When WSiO$_4$(110) [I4$_1$md] (film thickness 6.5 Å) is calculated with DFT (PBEsol), the E$_{surf}$ is 1.2 J/m^2.